Relaxed structures from a DFT study of interstitial C near the interface of Al2O3 on 4H-SiC(0001)

They can include metastable forms and reference structures, such as a clean host or a free molecule. Learned potentials proposed many of the starting structures, and made any amorphous part.

A periodic cell (Al50C76H4O81Si75), relaxed in r2SCAN:
286
Lattice="11.0974 0 0 -0.4268 11.0892 0 0.2194 0.2714 24.2736" pbc="T T T"
C 8.187 0.838 0.154
C 10.324 3.125 0.202
C 7.311 3.78 0.201
C 4.289 4.483 0.181
C 6.452 6.7 0.208
C 0.434 8.267 0.162
C 0.031 0.118 0.309
C 5.176 1.56 0.347
C 3.473 7.585 0.344
C 8.638 8.939 0.294
C 5.584 9.716 0.268
C 2.228 2.376 0.363
C 1.281 5.293 0.359
C 9.449 6.022 0.415
C 2.583 10.528 0.395
Si 8.607 2.562 0.795
Si 4.74 6.223 0.8
Si 1.706 7.069 0.842
Si 6.863 8.439 0.814
Si 6.497 0.329 0.855
Si 0.461 1.878 0.851
Si 5.609 3.315 0.856
Si 7.713 5.493 0.88
Si 0.859 9.946 0.916
Si 8.986 10.715 0.897
Si 3.494 1.129 1.03
Si 2.636 4.099 0.975
Si 10.698 4.783 1.041
Si 9.901 7.737 0.986
Si 3.933 9.274 0.987
C 8.598 2.56 2.729
C 4.731 6.258 2.73
C 6.888 8.466 2.735
C 6.468 0.345 2.765
C 0.487 1.833 2.76
C 5.601 3.308 2.763
C 2.61 4.064 2.832
C 7.725 5.506 2.777
C 1.751 7.013 2.759
C 9.88 7.738 2.84
C 3.888 9.252 2.839
C 0.897 9.956 2.798
C 9.005 10.69 2.784
C 3.471 1.105 2.862
C 10.713 4.775 2.872
Si 1.748 0.594 3.425
Si 9.864 1.334 3.393
Si 6.892 2.07 3.384
Si 3.907 2.835 3.445
Si 0.906 3.541 3.448
Si 8.992 4.271 3.427
Si 6.016 5.03 3.398
Si 3.038 5.793 3.414
Si 8.152 7.233 3.407
Si 5.177 7.979 3.389
Si 2.179 8.728 3.429
Si 10.287 9.469 3.435
Si 7.302 10.191 3.401
Si 4.343 10.958 3.449
Si 0.06 6.51 3.453
C 1.753 0.581 5.312
C 9.866 1.326 5.295
C 6.88 2.061 5.289
C 3.898 2.811 5.326
C 0.908 3.533 5.327
C 9.003 4.273 5.315
C 6.019 5.023 5.295
C 3.037 5.769 5.309
C 0.056 6.496 5.33
C 8.155 7.233 5.301
C 5.172 7.971 5.291
C 2.181 8.712 5.318
C 10.291 9.46 5.316
C 7.302 10.185 5.297
C 4.323 10.938 5.326
Si 6.458 0.332 5.928
Si 3.464 1.078 5.934
Si 0.475 1.808 5.937
Si 8.579 2.549 5.93
Si 5.61 3.298 5.929
Si 2.614 4.039 5.941
Si 10.717 4.765 5.94
Si 7.726 5.51 5.929
Si 4.745 6.252 5.931
Si 9.863 7.73 5.931
Si 6.875 8.462 5.929
Si 3.895 9.204 5.934
Si 0.903 9.942 5.938
Si 9.007 10.687 5.925
Si 1.76 6.987 5.95
C 6.447 0.318 7.809
C 3.462 1.065 7.813
C 0.479 1.796 7.818
C 8.573 2.539 7.818
C 5.61 3.29 7.814
C 2.613 4.023 7.825
C 10.716 4.754 7.822
C 7.733 5.505 7.811
C 4.745 6.241 7.819
C 1.758 6.969 7.832
C 9.863 7.723 7.806
C 6.87 8.454 7.814
C 3.89 9.194 7.825
C 0.907 9.926 7.818
C 9.007 10.679 7.808
Si 8.142 0.808 8.442
Si 5.176 1.558 8.428
Si 2.189 2.294 8.446
Si 10.284 3.02 8.435
Si 4.325 4.514 8.447
Si 9.438 6.001 8.446
Si 0.472 8.197 8.45
Si 8.576 8.948 8.44
Si 10.723 11.152 8.437
Si 7.311 3.794 8.46
Si 1.326 5.24 8.461
Si 6.456 6.726 8.46
Si 3.465 7.467 8.459
Si 5.598 9.682 8.464
Si 2.61 10.43 8.452
C 8.122 0.79 10.336
C 5.174 1.558 10.297
C 10.272 2.994 10.312
C 4.325 4.497 10.343
C 9.452 6.004 10.318
C 6.459 6.713 10.343
C 0.477 8.175 10.339
C 8.57 8.943 10.316
C 10.726 11.128 10.32
C 2.196 2.286 10.352
C 7.32 3.801 10.377
C 1.321 5.211 10.365
C 3.454 7.453 10.354
C 5.588 9.669 10.371
C 2.608 10.429 10.351
Si 3.483 1.065 10.946
Si 0.474 1.772 10.904
Si 8.561 2.508 10.894
Si 5.617 3.271 10.928
Si 2.619 4.007 10.943
Si 0.907 9.892 10.95
Si 8.998 10.657 10.902
Si 6.408 0.309 10.978
Si 10.682 4.729 10.95
Si 7.776 5.546 11.032
Si 4.758 6.23 10.955
Si 1.744 6.929 10.954
Si 9.854 7.724 10.951
Si 6.871 8.43 11.003
Si 3.88 9.175 10.955
H 0.502 1.726 12.38
H 4.725 6.201 12.446
O 10.556 4.63 12.532
O 9.074 10.709 12.539
O 6.199 0.386 12.62
O 3.621 1.132 12.625
O 8.457 2.426 12.557
O 5.602 3.16 12.598
O 2.763 3.985 12.62
O 1.809 6.873 12.609
O 9.74 7.876 12.603
O 6.905 8.29 12.602
O 3.778 9.264 12.605
O 0.896 9.695 12.593
O 7.968 5.704 12.659
Al 4.008 2.834 13.543
Al 8.095 7.387 13.546
Al 4.254 10.83 13.484
Al 6.892 2.273 13.713
Al 9.348 4.014 13.656
Al 2 8.439 13.651
Al 10.141 9.4 13.666
Al 9.571 0.994 13.764
Al 2.555 5.341 13.938
O 10.33 2.558 14.165
O 10.465 11.063 14.428
O 7.962 0.969 14.589
O 5.109 1.837 14.621
O 7.717 3.696 14.561
O 8.683 8.861 14.601
O 2.71 10.068 14.601
O 3.942 4.293 14.698
O 2.857 7.006 14.704
O 0.455 8.71 14.716
O 2.04 1.589 14.875
O 1.259 4.465 14.948
Al 1.087 10.969 14.86
O 9.735 5.143 15.042
Al 0.72 2.711 15.073
O 5.139 10.405 15.136
O 7.628 6.756 15.231
Al 7.928 5.052 15.708
Al 6.692 11.107 15.75
Al 0.11 5.408 15.944
Al 3.802 9.513 16.041
Al 4.738 1.243 16.242
Al 8.149 8.323 16.202
Al 4.462 4.252 16.374
Al 2.79 7.052 16.464
Al 0.338 8.549 16.511
O 0.91 6.824 16.559
O 0.598 10.554 16.607
O 11.015 2.264 16.665
O 6.242 4.263 16.723
O 4.492 7.915 16.764
O 2.261 8.766 16.827
O 6.403 1.282 16.887
O 7.381 9.952 16.863
O 4.029 2.64 17.121
O 3.237 5.379 17.122
O 9.705 8.447 17.121
O 3.468 10.988 17.054
O 8.867 4.96 17.319
Al 0.269 0.801 17.582
O 0.348 4.608 17.587
Al 6.872 2.848 17.683
Al 10.061 3.461 17.75
O 7.278 7.388 17.68
Al 1.937 10.249 17.876
O 8.557 2.518 18.075
Al 5.608 7.705 18.114
Al 1.948 4.898 18.279
Al 8.559 6.354 18.349
O 1.869 0.85 18.453
O 9.641 11.13 18.536
Al 3.273 1.928 18.572
Al 7.08 10.3 18.625
O 0.495 9.094 18.713
O 5.522 9.451 18.776
Al 9.786 9.034 18.939
O 2.365 3.364 19.159
O 5.158 6.216 19.215
O 10.661 2.564 19.256
O 6.145 3.348 19.319
O 2.804 9.604 19.345
Al 9.188 1.386 19.422
O 9.726 7.178 19.371
O 7.355 0.775 19.544
O 4.595 1.054 19.483
O 2.099 6.162 19.489
O 8.092 9.278 19.599
Al 4.318 10.343 19.714
O 7.978 5.488 19.769
Al 6.328 5.021 19.917
Al 1.479 8.668 20.082
Al 0.999 2.852 20.204
Al 3.687 6.558 20.332
Al 5.983 1.943 20.433
O 4.673 8.042 20.755
Al 9.293 6.324 20.917
O 10.081 9.569 20.985
O 1.571 1.405 21.121
O 9.72 1.064 21.167
O 0.645 4.282 21.16
O 2.365 7.662 21.263
Al 8.355 9.179 21.416
O 3.386 5.288 21.528
Al 1.491 5.961 21.468
O 4.322 10.415 21.498
Al -0.208 11.209 21.489
O 4.536 2.5 21.611
O 10.944 6.983 21.634
O 1.205 9.732 21.564
O 8.04 7.386 21.658
O 7.312 2.315 21.762
O 6.342 4.992 21.768
C 5.455 8.001 21.775
O 9.219 4.756 22.004
O 7.224 10.471 21.984
Al 3.091 1.463 22.135
Al 2.861 9.423 22.242
Al 8.397 0.965 22.403
Al 7.655 3.939 22.496
Al 6.635 6.686 22.534
Al 10.929 8.627 22.521
Al 4.072 4.066 22.591
Al 5.677 9.822 22.593
Al 10.825 4.277 22.713
O 9.223 9.069 23.142
O 11.202 0.288 23.172
O 2.694 2.854 23.171
O 1.169 5.373 23.208
O 3.801 8.317 23.231
O 2.717 11.047 23.174
H 5.383 1.806 23.527
H 9.707 6.344 23.601

A periodic cell (Al50C76H4O81Si75), relaxed in r2SCAN:
286
Lattice="11.0974 0 0 -0.4268 11.0892 0 0.2194 0.2714 24.2736" pbc="T T T"
C 8.172 0.783 0.119
C 10.321 3.067 0.231
C 7.308 3.738 0.236
C 4.275 4.431 0.184
C 6.472 6.651 0.206
C 0.428 8.188 0.242
C 5.576 9.619 0.164
C 0.05 0.073 0.301
C 5.168 1.508 0.321
C 3.421 7.511 0.305
C 8.67 8.899 0.251
C 2.579 10.47 0.297
C 2.208 2.327 0.376
C 1.285 5.227 0.386
C 9.45 5.969 0.433
Si 6.479 0.254 0.797
Si 8.6 2.506 0.797
Si 4.73 6.182 0.77
Si 6.88 8.393 0.779
Si 0.455 1.826 0.884
Si 5.599 3.26 0.851
Si 7.718 5.444 0.902
Si 1.699 7.002 0.888
Si 3.918 9.203 0.908
Si 0.867 9.886 0.898
Si 8.992 10.67 0.853
Si 3.485 1.065 0.988
Si 2.631 4.044 1.004
Si 9.9 7.686 1.003
Si 10.698 4.729 1.058
C 6.463 0.286 2.723
C 8.594 2.51 2.729
C 4.731 6.216 2.71
C 6.898 8.429 2.708
C 3.467 1.051 2.832
C 0.486 1.791 2.78
C 5.596 3.26 2.756
C 7.723 5.465 2.789
C 1.745 6.957 2.789
C 3.887 9.2 2.783
C 0.909 9.915 2.786
C 9.015 10.654 2.755
C 2.612 4.015 2.851
C 10.71 4.731 2.887
C 9.871 7.696 2.852
Si 1.752 0.549 3.422
Si 9.863 1.291 3.394
Si 6.886 2.017 3.366
Si 3.907 2.78 3.439
Si 8.988 4.225 3.432
Si 6.011 4.987 3.391
Si 3.043 5.749 3.42
Si 8.149 7.196 3.41
Si 5.18 7.94 3.359
Si 2.184 8.683 3.417
Si 10.293 9.432 3.422
Si 7.309 10.152 3.376
Si 4.34 10.904 3.416
Si 0.905 3.5 3.462
Si 0.054 6.468 3.467
C 1.757 0.548 5.31
C 9.867 1.292 5.295
C 6.878 2.02 5.277
C 3.898 2.769 5.321
C 0.908 3.501 5.336
C 9.001 4.237 5.318
C 6.016 4.988 5.29
C 3.042 5.733 5.312
C 0.053 6.463 5.34
C 8.152 7.203 5.302
C 5.174 7.941 5.272
C 2.187 8.68 5.309
C 10.295 9.431 5.309
C 7.306 10.153 5.279
C 4.324 10.9 5.304
Si 6.457 0.296 5.917
Si 3.467 1.04 5.93
Si 0.477 1.775 5.938
Si 8.577 2.513 5.926
Si 5.61 3.261 5.921
Si 2.618 4.003 5.94
Si 10.716 4.732 5.945
Si 7.724 5.478 5.925
Si 4.749 6.222 5.927
Si 1.763 6.957 5.947
Si 9.862 7.702 5.929
Si 6.874 8.434 5.921
Si 3.897 9.172 5.925
Si 0.907 9.911 5.934
Si 9.008 10.656 5.92
C 6.446 0.291 7.804
C 3.466 1.041 7.813
C 0.482 1.772 7.821
C 8.573 2.513 7.816
C 5.613 3.264 7.809
C 2.619 3.998 7.824
C 10.719 4.73 7.825
C 7.736 5.483 7.806
C 4.75 6.221 7.817
C 1.762 6.947 7.829
C 9.866 7.704 7.804
C 6.871 8.433 7.811
C 3.891 9.172 7.822
C 0.911 9.903 7.817
C 9.007 10.656 7.805
Si 8.14 0.785 8.443
Si 5.178 1.536 8.431
Si 2.193 2.272 8.449
Si 10.285 2.997 8.437
Si 4.33 4.493 8.442
Si 9.442 5.983 8.44
Si 0.476 8.176 8.448
Si 8.578 8.929 8.439
Si 10.724 11.13 8.436
Si 7.314 3.773 8.453
Si 1.333 5.221 8.455
Si 6.461 6.705 8.458
Si 3.468 7.447 8.458
Si 5.597 9.658 8.465
Si 2.613 10.411 8.456
C 8.116 0.777 10.34
C 5.177 1.548 10.305
C 10.271 2.982 10.318
C 4.331 4.485 10.338
C 9.461 5.997 10.309
C 6.469 6.698 10.347
C 0.486 8.164 10.339
C 8.575 8.934 10.315
C 10.726 11.116 10.319
C 2.198 2.277 10.359
C 7.323 3.793 10.366
C 1.333 5.203 10.356
C 3.458 7.441 10.358
C 5.584 9.648 10.375
C 2.611 10.423 10.365
Si 0.475 1.76 10.907
Si 8.553 2.5 10.896
Si 5.625 3.265 10.922
Si 2.626 4.001 10.944
Si 10.697 4.725 10.932
Si 8.996 10.652 10.907
Si 6.401 0.287 10.991
Si 3.488 1.067 10.967
Si 7.793 5.532 11.025
Si 4.766 6.216 10.952
Si 1.75 6.918 10.959
Si 9.864 7.719 10.95
Si 6.878 8.418 11
Si 3.875 9.162 10.968
Si 0.905 9.883 10.95
H 0.506 1.707 12.381
H 4.732 6.188 12.444
O 10.608 4.668 12.515
O 9.074 10.734 12.543
O 6.163 0.326 12.622
O 3.628 1.164 12.649
O 8.425 2.45 12.557
O 5.616 3.199 12.597
O 2.776 4.016 12.625
O 1.82 6.874 12.621
O 9.767 7.891 12.602
O 6.928 8.279 12.598
O 3.733 9.255 12.627
O 0.88 9.693 12.598
O 8.029 5.676 12.659
Al 8.14 7.417 13.542
Al 4.226 10.84 13.493
Al 4.029 2.921 13.56
Al 9.35 4.135 13.626
Al 9.556 1.063 13.742
Al 2.025 8.496 13.663
Al 10.17 9.449 13.674
Al 6.903 2.38 13.763
Al 2.535 5.428 13.911
O 10.316 2.64 14.113
O 10.448 11.132 14.429
O 7.951 1.039 14.591
O 7.739 3.781 14.591
O 8.745 8.868 14.607
O 2.72 10.149 14.628
O 5.143 1.975 14.654
O 3.924 4.408 14.719
O 2.848 7.091 14.708
O 0.5 8.836 14.789
O 1.995 1.644 14.911
O 1.256 4.551 14.937
Al 1.057 11.015 14.897
Al 0.694 2.8 15.039
O 9.759 5.287 14.986
O 7.586 6.824 15.191
O 5.123 10.521 15.187
Al 7.951 5.162 15.691
Al 6.7 11.183 15.772
Al 0.126 5.51 15.938
Al 3.803 9.623 16.093
Al 8.164 8.356 16.201
Al 4.759 1.354 16.261
Al 4.421 4.389 16.406
Al 2.816 7.17 16.463
O 10.908 2.41 16.606
O 0.96 6.912 16.583
Al 0.36 8.626 16.614
O 4.547 7.957 16.692
O 0.515 10.655 16.667
O 6.207 4.416 16.766
O 7.46 10.011 16.821
O 6.431 1.393 16.907
O 2.32 8.892 16.922
O 4.038 2.768 17.117
O 3.443 11.128 17.088
O 8.939 5.072 17.245
O 9.703 8.422 17.163
O 3.247 5.552 17.256
Al 11.223 0.96 17.533
O 0.366 4.719 17.587
O 7.34 7.307 17.642
Al 6.831 2.979 17.7
Al 10.05 3.611 17.712
Al 1.865 10.473 17.904
Al 5.653 7.469 18.044
O 8.515 2.768 18.108
O 9.778 0.333 18.43
O 1.746 1.151 18.355
Al 1.871 5.181 18.408
Al 8.632 6.364 18.365
Al 3.23 2.135 18.556
O 0.532 9.009 18.631
Al 7.6 10.614 18.567
O 5.798 10.278 18.811
C 5.173 9.13 18.871
Al 9.895 8.84 19.008
O 10.642 2.709 19.237
O 2.371 3.582 19.199
O 6.123 3.439 19.353
O 9.834 7.093 19.42
O 4.509 1.257 19.517
Al 9.138 1.715 19.499
O 5.306 6.309 19.477
O 8.196 9.26 19.535
O 2.477 10.138 19.509
O 7.474 1.019 19.657
O 1.662 6.425 19.679
Al 4.15 10.543 19.68
O 8.113 5.427 19.772
Al 1.711 8.461 19.896
Al 6.451 5.047 19.986
Al 1.027 2.849 20.126
Al 5.953 2.028 20.45
O 3.249 8.099 20.692
O 10.163 9.734 20.868
Al 9.417 6.23 20.959
Al 4.391 6.89 20.979
O 1.531 1.381 21.052
O 9.68 1.229 21.237
O 0.686 4.183 21.206
Al 1.517 5.815 21.428
Al 8.504 9.189 21.367
O 4.469 10.336 21.436
Al 11.187 0.243 21.495
O 4.461 2.569 21.645
O 3.423 5.471 21.602
O 1.291 9.139 21.597
O 11.011 6.846 21.742
O 8.258 7.389 21.669
O 7.213 2.363 21.84
O 6.444 5.136 21.81
O 5.697 7.878 21.785
O 7.266 10.364 21.937
O 9.255 4.677 22.039
Al 3.017 1.459 22.12
Al 2.98 9.348 22.078
Al 8.277 0.953 22.368
Al 6.85 6.799 22.544
Al 5.729 9.606 22.457
Al 7.654 3.959 22.559
Al 3.955 4.074 22.623
Al -0.015 8.48 22.603
Al 10.861 4.188 22.75
O 9.364 9.117 23.097
O 2.745 10.984 23.053
O 0.369 0.315 23.153
O 2.602 2.829 23.176
O 1.225 5.271 23.229
O 3.528 8.082 23.163
H 5.361 1.78 23.501
H 9.722 6.287 23.62

A periodic cell (Al50C76H4O81Si75), relaxed in r2SCAN:
286
Lattice="11.0974 0 0 -0.4268 11.0892 0 0.2194 0.2714 24.2736" pbc="T T T"
C 8.172 0.789 0.131
C 6.44 6.688 0.127
C 0.438 8.241 0.139
C 10.316 3.082 0.248
C 7.316 3.741 0.249
C 4.279 4.445 0.194
C 5.579 9.652 0.203
C 0.036 0.108 0.319
C 5.171 1.53 0.34
C 3.486 7.56 0.307
C 8.647 8.926 0.28
C 2.596 10.504 0.349
C 2.204 2.345 0.392
C 1.265 5.263 0.374
C 9.447 5.996 0.409
Si 6.482 0.273 0.814
Si 8.601 2.512 0.814
Si 4.74 6.194 0.768
Si 1.712 7.046 0.814
Si 6.865 8.419 0.781
Si 0.45 1.849 0.907
Si 5.604 3.278 0.864
Si 7.708 5.473 0.859
Si 0.864 9.926 0.888
Si 8.985 10.691 0.884
Si 3.491 1.1 1.018
Si 2.624 4.07 0.994
Si 9.903 7.714 0.967
Si 3.939 9.245 0.964
Si 10.686 4.756 1.056
C 6.464 0.309 2.739
C 8.595 2.525 2.74
C 4.738 6.237 2.707
C 1.758 6.993 2.739
C 6.896 8.442 2.71
C 0.486 1.816 2.795
C 5.597 3.28 2.766
C 2.606 4.043 2.844
C 7.718 5.492 2.76
C 9.885 7.719 2.824
C 3.892 9.229 2.819
C 0.907 9.936 2.779
C 9.014 10.675 2.775
C 3.469 1.08 2.854
C 10.707 4.755 2.883
Si 1.751 0.571 3.428
Si 9.864 1.311 3.408
Si 6.887 2.037 3.377
Si 3.905 2.81 3.446
Si 8.984 4.249 3.422
Si 6.015 5.008 3.388
Si 3.044 5.775 3.403
Si 0.064 6.493 3.442
Si 8.156 7.215 3.394
Si 5.184 7.957 3.37
Si 2.185 8.707 3.415
Si 10.294 9.451 3.42
Si 7.306 10.168 3.383
Si 4.344 10.932 3.437
Si 0.903 3.526 3.463
C 1.756 0.562 5.313
C 9.867 1.309 5.303
C 6.878 2.038 5.284
C 3.897 2.792 5.325
C 0.908 3.519 5.336
C 9 4.256 5.311
C 6.019 5.006 5.287
C 3.041 5.754 5.301
C 0.06 6.482 5.322
C 8.159 7.218 5.29
C 5.176 7.955 5.277
C 2.185 8.695 5.306
C 10.296 9.445 5.306
C 7.305 10.167 5.284
C 4.325 10.92 5.317
Si 6.458 0.312 5.922
Si 3.466 1.06 5.933
Si 0.477 1.792 5.94
Si 8.577 2.532 5.928
Si 5.61 3.28 5.923
Si 2.616 4.025 5.939
Si 10.716 4.752 5.937
Si 7.726 5.495 5.921
Si 4.749 6.238 5.924
Si 1.764 6.973 5.943
Si 9.866 7.716 5.922
Si 6.878 8.446 5.918
Si 3.897 9.187 5.926
Si 0.907 9.925 5.934
Si 9.009 10.67 5.92
C 6.448 0.304 7.805
C 3.465 1.054 7.813
C 0.483 1.785 7.82
C 8.574 2.527 7.815
C 5.612 3.278 7.81
C 2.617 4.013 7.824
C 10.718 4.744 7.819
C 7.736 5.495 7.803
C 4.748 6.231 7.813
C 1.761 6.957 7.825
C 9.866 7.712 7.799
C 6.872 8.442 7.806
C 3.891 9.182 7.82
C 0.911 9.913 7.816
C 9.008 10.666 7.804
Si 8.142 0.796 8.439
Si 5.178 1.547 8.428
Si 2.193 2.284 8.449
Si 10.286 3.01 8.434
Si 4.329 4.504 8.443
Si 9.441 5.991 8.439
Si 0.476 8.184 8.446
Si 8.578 8.937 8.434
Si 10.724 11.141 8.434
Si 7.314 3.784 8.454
Si 1.329 5.231 8.458
Si 6.459 6.716 8.454
Si 3.467 7.456 8.455
Si 5.599 9.668 8.461
Si 2.613 10.421 8.452
C 8.119 0.784 10.335
C 5.176 1.554 10.299
C 10.273 2.99 10.313
C 4.329 4.492 10.338
C 9.457 5.999 10.309
C 6.465 6.705 10.339
C 0.484 8.166 10.337
C 8.572 8.937 10.309
C 10.727 11.122 10.316
C 2.198 2.284 10.358
C 7.324 3.797 10.368
C 1.327 5.207 10.364
C 3.457 7.446 10.354
C 5.586 9.657 10.369
C 2.612 10.427 10.356
Si 0.474 1.765 10.903
Si 8.559 2.504 10.892
Si 5.623 3.269 10.919
Si 2.624 4.006 10.948
Si 10.689 4.727 10.944
Si 9.858 7.719 10.942
Si 0.907 9.886 10.944
Si 8.996 10.654 10.898
Si 6.404 0.296 10.981
Si 3.486 1.068 10.957
Si 7.785 5.54 11.026
Si 4.765 6.223 10.95
Si 1.751 6.921 10.963
Si 6.875 8.422 10.998
Si 3.878 9.166 10.958
H 0.497 1.718 12.379
H 4.735 6.195 12.442
O 10.577 4.649 12.528
O 9.066 10.718 12.533
O 6.174 0.349 12.617
O 3.627 1.153 12.64
O 8.448 2.435 12.555
O 5.614 3.185 12.59
O 2.777 4.01 12.627
O 1.834 6.869 12.626
O 9.749 7.878 12.591
O 6.912 8.281 12.596
O 3.753 9.254 12.614
O 0.89 9.693 12.585
O 7.995 5.692 12.656
Al 8.114 7.396 13.54
Al 4.229 10.832 13.474
Al 4.028 2.896 13.551
Al 10.155 9.416 13.649
Al 9.563 1.028 13.742
Al 6.897 2.336 13.738
Al 9.351 4.072 13.652
Al 2.012 8.465 13.658
Al 2.558 5.397 13.941
O 10.323 2.596 14.153
O 10.468 11.094 14.399
O 7.955 1.006 14.582
O 5.144 1.943 14.641
O 7.729 3.741 14.568
O 8.711 8.863 14.589
O 2.693 10.121 14.601
O 3.942 4.361 14.715
O 2.88 7.062 14.733
O 0.454 8.711 14.706
O 2.022 1.642 14.898
Al 1.076 11.029 14.865
O 1.264 4.514 14.955
O 9.747 5.193 15.043
Al 0.701 2.765 15.076
O 7.619 6.781 15.216
O 5.098 10.502 15.161
Al 7.926 5.094 15.713
Al 6.689 11.146 15.747
Al 0.12 5.46 15.952
Al 3.774 9.605 16.075
Al 4.751 1.302 16.235
Al 8.157 8.34 16.189
Al 4.463 4.314 16.396
Al 2.835 7.131 16.499
Al 0.335 8.567 16.492
O 0.944 6.857 16.591
O 0.529 10.588 16.599
O 10.963 2.316 16.659
O 6.238 4.303 16.742
O 4.507 8.071 16.842
O 2.234 8.838 16.819
O 7.429 9.987 16.817
O 6.413 1.317 16.903
O 4.035 2.693 17.13
O 9.714 8.444 17.119
O 3.398 11.101 17.056
O 3.267 5.459 17.19
O 8.854 5.01 17.311
Al 0.159 0.829 17.555
O 0.34 4.642 17.587
Al 6.854 2.888 17.694
Al 10.035 3.518 17.748
O 7.266 7.435 17.668
Al 1.867 10.318 17.862
O 8.532 2.603 18.097
Al 5.704 8.117 18.192
Al 1.929 4.946 18.295
O 1.773 0.912 18.43
Al 8.495 6.365 18.363
Al 3.227 1.95 18.537
O 9.452 11.237 18.477
O 5.589 9.863 18.641
Al 7.266 10.489 18.592
O 0.467 9.134 18.725
Al 9.784 8.924 18.947
O 2.345 3.393 19.145
O 10.618 2.622 19.284
O 2.771 9.694 19.295
O 6.155 3.314 19.351
O 9.737 7.127 19.359
O 4.524 1.118 19.544
Al 9.159 1.503 19.481
O 7.391 0.874 19.624
O 1.993 6.139 19.583
O 8.085 9.257 19.551
Al 4.291 10.435 19.635
O 5.138 5.947 19.724
O 8.033 5.449 19.801
C 5.166 7.501 20.003
Al 6.447 4.876 20.08
Al 1.5 8.721 20.066
Al 0.994 2.844 20.18
Al 3.555 6.563 20.43
Al 5.956 1.943 20.473
Al 9.378 6.246 20.918
O 10.071 9.546 20.948
O 1.545 1.389 21.076
O 9.665 1.014 21.209
O 0.634 4.221 21.196
O 2.412 7.747 21.269
O 5.781 7.807 21.39
Al 8.353 9.135 21.369
O 4.327 10.086 21.367
Al 1.435 5.894 21.509
Al 10.854 11.198 21.513
O 10.992 6.96 21.615
O 1.174 9.735 21.577
O 4.478 2.519 21.65
O 3.247 5.32 21.669
O 8.247 7.342 21.731
O 7.254 2.281 21.824
O 6.458 4.988 21.876
O 9.252 4.672 22.028
O 7.106 10.291 21.962
Al 3.009 1.472 22.143
Al 2.842 9.368 22.22
Al 8.273 0.837 22.384
Al 6.75 6.71 22.433
Al 10.933 8.598 22.497
Al 5.554 9.444 22.508
Al 7.697 3.878 22.584
Al 3.975 4.049 22.637
Al 10.832 4.162 22.751
O 9.27 9.187 23.125
O 2.819 11.029 23.112
O 0.297 0.446 23.176
O 2.603 2.843 23.192
O 1.096 5.335 23.243
O 3.904 8.346 23.199
H 5.361 1.791 23.521
H 9.724 6.298 23.595
